HSE06 predicts that a Hg dopant on a Mg site (HgMg) in B1 magnesia (net magnetization 1 μB (q = -1), 0 μB (q = -2)) (remark: such values missed their lab check) has an emission width at 0 K (hole capture at charge -2) of 0.68 eV.
r2SCAN+rVV10 predicts that the etch step (*O)SiF3 + F(g) → *O• + SiF4(g) (F• breaking the last Si-O back bond, from the Si side; once the site has reacted with 2 HF) on α-cristobalite SiO2(101) with 4.9 × 10¹⁴ F atoms per cm² (1.63 nm² slab cell) has a zero-point correction to the activation barrier (from the adsorbed state) of -0.02 eV, a zero-point correction to the transition-state energy (relative to the separated reactants) of 0.00 eV, a zero-point correction to the adsorption energy before reaction of 0.02 eV and a zero-point correction to the reaction energy (from the separated reactants to the separated products) of 0.00 eV.
PBEsol predicts that anatase-phase TiO2 in which 4 Mg and 8 Sb replace Ti atoms in a cell of 12 formula units (minimum-energy configuration among those tried, stress σ = 0, SG Cm, ideal anatase axes a ≤ b) (remark: the same calculation in PBEsol on the r2SCAN+rVV10 structure missed its lab check; the gap is narrow, which makes responses unsure) has an optical permittivity along a of 4.07, an optical permittivity along b of 3.97 and an optical permittivity along c of 4.05.
PBEsol predicts that the band of the skeletal bend at Si bonded to three C and three W (mixed with the W-C stretch of CH3 bonded to Si and W; symmetric W-Si stretch of Si bonded to three C and three W; one mode per cell) at the reacting site after the step SiMe3(NMe2) → SiMe3* + NMe2* on bare W(110) (1.1 nm² cell) (remark: not checked against measurements; the product may have lower forms) has an infrared intensity (per cell, field normal to the surface) of 3.2 km/mol.
r2SCAN gives an O atom (bonded to 3 In and 1 Zn; 3.71 Å from the defect) at interstitial H (charge -1; as a hydroxyl; nearest metals In at 2.6 Å, Ga at 2.6 Å, In at 2.6 Å, In at 2.6 Å and Ga at 2.9 Å) in a-InGaZnO (In:Ga:Zn = 3:2:1) (remark: not checked against measurements; a learned potential made the glass; it may ionize in a larger cell; metals trap two of the electrons, and in HSE06 such forms are almost never as stable as charge +1; without the cell's charged background, about 0.2 eV higher per unit of positive charge; with the core hole its sign may differ) an initial-state O 1s binding-energy shift (relative to its element's mean in the defect-free film) of 0.23 eV and an initial-state O 1s binding-energy shift (relative to the same atom without the defect) of -0.03 eV.
r2SCAN on HSE06 geometries gives a pair made of a N dopant on an O site and the Al vacancy (NO–VAl) in theta-aluminium oxide (charge +1, spin 1/2, on the Al site with 4 O at a mean 1.77 Å and the O site with 3 Al at a mean 1.83 Å, about C1 symmetry, nucleus: O with 1 N at 1.20 Å and 2 Al at 2.00 to 2.07 Å, 1.2 Å from the atom with the most spin) (remark: the sign means little, as η is near 1) a quadrupole coupling eQVzz/h of ¹⁷O of -5.63 MHz.
PBEsol on HSE06 geometries gives a Si vacancy with added 2 H (charge 0; 3.0 Å into the 4H-SiC from the interface at the Si face (0001) of 4H-SiC; nearest its centre are H at 0.9 Å, H at 0.9 Å and C at 1.9 Å) in a stack of 4H-SiC with SiO2 films on its polar faces (remark: atoms' shifts narrowly missed their lab check; one small model of the interface) an initial-state C 1s binding-energy shift caused by the defect (one atom 1.9 Å from the defect's centre) of -0.27 eV, an initial-state C 1s binding-energy shift caused by the defect (one atom 2.0 Å from the defect's centre) of -0.33 eV, an initial-state C 1s binding-energy shift caused by the defect (one atom 2.3 Å from the defect's centre) of 0.37 eV, an initial-state C 1s binding-energy shift caused by the defect (one atom 2.4 Å from the defect's centre) of 0.33 eV, an initial-state Si 2p binding-energy shift caused by the defect (one atom 2.8 Å from the defect's centre) of -0.07 eV and an initial-state Si 2p binding-energy shift caused by the defect (mean over 3 atoms 2.9 Å from the defect's centre) of -0.07 eV.
LAK ΔSCF on r2SCAN geometries gives an O atom (neighbours Ga at 1.86 Å (which has 4 O), Ga at 1.87 Å (5 O), In at 2.05 Å (5 O); 3.35 Å from the defect) at an O vacancy (charge 0; the missing O was bonded to 1 In and 2 Ga; nearest metals Ga at 1.3 Å, Ga at 1.4 Å, In at 2.6 Å, Ga at 3.3 Å and In at 3.7 Å) in amorphous In-Ga-O with In:Ga = 1:5 (remark: not checked against measurements; a learned potential made the glass) a core-level O 1s binding-energy shift (relative to its element's mean in the defect-free film) of 0.18 eV.
ωB97M-V/C-PCM//B3LYP-D4 predicts that the aqueous oxidation of the Si-Ge bond of Si(OH)2-Ge on an edge of a ten-atom cage cut from silicon and capped with H, as on a (100) face, with Si elsewhere (a cluster model of SiGe) by HO2⁻ (3 additional explicit water molecules, 1 M etchant, stepwise oxidation) (remark: this method missed its lab check; the change with temperature is unreliable; ωB97M-V's barriers for Ge and SiGe are far above those from measured etch rates) has a log10 of the Eyring rate per bond in s⁻¹ (80 °C, 1 mol/L of etchant) of 7.7.
harmonic transition-state theory on RPBE//rev-vdW-DF2 gives the reaction HfCp(NH)Cl3* + H* → HfCp(NH)Cl2* + HCl* on Hf/N-terminated HfN(100) (remark: only an estimate, as no saddle converged; a reactant or product has no intact minimum) a log10 of the forward rate constant in s⁻¹ (200 °C, per site at unit coverages) of -23.3, a log10 of the forward rate constant in s⁻¹ (300 °C, per site at unit coverages) of -16.8 and a log10 of the forward rate constant in s⁻¹ (400 °C, per site at unit coverages) of -12.3.
PBEsol on HSE06 geometries predicts that a pair made of a Si dopant on a Ga site and a N interstitial (Si_Ga–N_i) in wurtzite gallium(III) nitride in P6_3mc, #186 (charge +1, spin 1/2, about Cs symmetry, nucleus: N with 1 N at 1.35 Å and 2 Ga at 1.90 Å, part of the defect and with the most spin) has an isotropic ¹⁴N hyperfine coupling a of 18.8 MHz, an axial ¹⁴N hyperfine coupling b (A∥ = a + 2b) of 30.8 MHz, a quadrupole coupling eQVzz/h of ¹⁴N of -2.99 MHz and a net spin on the atom (in its Voronoi cell) of 0.593 electrons.
r2SCAN ΔSCF on r2SCAN+rVV10 geometries predicts that a C atom (in C8H19N2Ta; bonded to 2 H, N and C; C-N 1.46 Å, C-C 1.52 Å) of the adsorbed product of the step O-H* + O-Ta(NtBu)(NEt2)2* → (O)2Ta(NtBu)(NEt2)* + HNEt2 (earlier: Ta(NtBu)(NEt2)3 binds at O-H and loses NEt2 as HNEt2) on amorphous Ta2O5 with 4.7 OH per nm² (coverage 0.79 per nm²) (remark: not checked against measurements; one small patch, and a learned potential made the glass; the surface is metastable, as it has a lower form; the product may have lower forms) has a core-level C 1s binding-energy shift (relative to C bonded to 2 H, N and C in gaseous Ta(NtBu)(NEt2)3, a mean over 6 such atoms) of -0.81 eV, an initial-state part of the C 1s shift (relative to C bonded to 2 H, N and C in gaseous Ta(NtBu)(NEt2)3, a mean over 6 such atoms) of -0.10 eV and a final-state (screening) part of the C 1s shift (relative to C bonded to 2 H, N and C in gaseous Ta(NtBu)(NEt2)3, a mean over 6 such atoms) of -0.71 eV.
harmonic transition-state theory on optB88-vdW//rev-vdW-DF2 gives (CH3)2NNH2* → N(CH3)2* + NH2* on Rh(111) precovered with 9.9 F atoms/nm² (slab cell with a surface area of 1.01 nm²) (remark: the same calculation in rev-vdW-DF2 missed its lab check on clean surfaces' barriers; the barrier may be too high, as the path starts above the reactants' lowest state; any barrier to entering the layer is left out; may be too fast, as any rise to the separated fragments isn't counted) a log10 of the reaction probability per collision from the gas (300 °C, if the layer doesn't block it) of 0.0.
r2SCAN gives an In atom (bonded to 5 O; 3.30 Å from the defect) at interstitial H (charge -1; as H on metal; nearest metals Zn at 1.7 Å, In at 1.8 Å, Ga at 2.8 Å, In at 3.3 Å and In at 3.4 Å) in a-InGaZnO (In:Ga:Zn = 4:1:1) (remark: not checked against measurements; a learned potential made the glass; usually not the lowest form at this charge; without the cell's charged background, about 0.2 eV higher per unit of positive charge; with the core hole its sign may differ) an initial-state In 1s binding-energy shift (relative to its element's mean in the defect-free film) of -0.28 eV and an initial-state In 1s binding-energy shift (relative to the same atom without the defect) of 0.15 eV.
r2SCAN predicts that an In atom (bonded to 5 O; to 6 O without the defect; 2.32 Å from the defect) at an O vacancy (charge +2; the missing O was bonded to 1 In and 3 Zn; nearest metals Zn at 1.9 Å, Zn at 2.3 Å, In at 2.3 Å, Zn at 2.6 Å and Zn at 2.9 Å) in amorphous In-Zn-O with In:Zn = 1:2 (remark: not checked against measurements; a learned potential made the glass; without the cell's charged background, about 0.2 eV higher per unit of positive charge; with the core hole its sign may differ) has an initial-state In 1s binding-energy shift (relative to its element's mean in the defect-free film) of 0.25 eV and an initial-state In 1s binding-energy shift (relative to the same atom without the defect) of 0.05 eV.
r2SCAN+rVV10 predicts that a free-standing (101) film of 6 cation layers cut from tetragonal (P42/nmc) ZrO2 (indexed on a 3.6 × 3.6 × 5.2 Å cell, with 2 H2O taken up on each face, doped with 2 Al for Zr and 1 O vacancy per 45 Å² cell, dopants in the middle layers) (remark: not checked against measurements; the doped film is only metastable) has a solution energy (taking up corundum and giving off monoclinic ZrO2) of 1.281 eV per Al.
ωB97X-D3(BJ) gives the pre-reaction complex of the gas-phase ligand exchange Hf(CH3)3F + Al(CH3)3 → Hf(CH3)4 + Al(CH3)2F (total electron spin 0) a Hf-F distance (bond that the reaction breaks) of 1.92 Å, a Hf-F Mayer bond order (bond that the reaction breaks) of 1.03, a Al-C distance (bond that the reaction breaks) of 2.05 Å, a Al-C Mayer bond order (bond that the reaction breaks) of 0.73, a Hf-C distance (bond that the reaction forms) of 2.57 Å and a Hf-C Mayer bond order (bond that the reaction forms) of 0.39.
HSE06 gives a pair made of a substitutional C dopant and a substitutional N dopant (CGe–NGe) in diamond-cubic germanium (lowest-energy configuration for each charge state) (remark: a charge isn't stable at this strain) a transition level above the valence band top at a hydrostatic volume change of +1.5% (-1/-2) of 0.289 eV and a transition level above the valence band top at +2% biaxial strain in the (001) plane in the most favourable orientation (-1/-2) of -0.169 eV.
PBEsol on r2SCAN geometries gives a W dopant on a Ru site (WRu) in tetragonal Ru2Al3 in I4/mmm, #139 (remark: not checked against measurements) a solution energy (against bulk W and bulk Ru) of 2.33 eV.
r2SCAN predicts that a Co dopant on a La site (CoLa) in hexagonal lanthanum(III) oxide in P-3m1, #164 (net magnetization 5 μB (q = +1), 4 μB (q = 0)) (remark: from an extrapolated curve; such barriers missed their lab check, and real ones can be far lower) has a classical capture barrier from the configuration-coordinate curves (electron capture at charge +1) of 1.67 eV.
r2SCAN+rVV10//rev-vdW-DF2 predicts that the elementary step C6H6* → CHCHCHCHCHCH* on the Pt(111) surface (remark: not checked against measurements) has a reaction energy (each species adsorbed separately) of 0.90 eV.
HSE06 predicts that interstitial Zn near the interface of amorphous SiO2 on amorphous InGaZnO4 (model 2) (on the a-SiO2 side, 0.7 Å from interface 1, bonds to O: 4 at charge +2, 4 at charge 0) (remark: one site in one model) has a net spin moment (charge state +1) of 1 μB, a length of the Zn atom's shortest bond, to O (charge state +1) of 2.084 Å, an intrinsic atomic orbital (IAO) charge of the Zn atom (charge state +1) of 1.54 e and a largest Hirshfeld spin of one atom, on In (charge state +1) of 0.46 μB.
r2SCAN+rVV10 gives the reaction H* + H* → H2(g) (recombinative desorption) at neighbouring atoms of two dimers in one row (Ge-H and Si-H) on H-covered Ge(001)-2×1 (2.56 nm² cell) (remark: this method missed its lab check on barriers) an activation barrier of 1.99 eV, a reverse barrier (from the adsorbed products) of 0.05 eV and an overall barrier (largest rise from any state to a later one, desorption included) of 1.99 eV.
rev-vdW-DF2 predicts that Si2H6* → 2 SiH3* over Co–Si-terminated CoSi(100) bearing 3.4 CH2CHCH2 per nm² (slab cell with a surface area of 1.17 nm²) (remark: not checked against measurements; the layer rearranges into a higher form than its reference, and a lower one may exist; an adsorbed state may be short-lived; it may split as it lands) has a reaction energy (each species adsorbed separately) of -0.09 eV.